Computed values

- HgB2C8N8 (P-3m1, no. 164), free-standing 2D crystal, number of layers: 2: mTASK EA 4.41 eV
- Tl2SeI4 (I4/mmm, no. 139), (101) facet, 17.6 Å slab: r2SCAN+SOC EA 3.91 eV
- Hf2WTiO8 (Imm2, no. 44), (010) facet, 10.1 Å slab: HSE06 (remark: doubtful) EA 4.07 eV
- Ce2N2Se (P-3m1, no. 164), (11-20) facet, 7.8 Å slab: HSE12 EA 2.43 eV